{"formula": "Rb3Tl2I5", "sg": "C2/m, #12", "case": "Tb_Tl defect", "xc": "r2SCAN+rVV10 with HSE06 band edges", "remark": "further charges may be stable; 4f levels left out", "double donor level (2+/+) above Ev [eV]": 2.96, "double donor level (2+/+) below Ec [eV]": 0.85}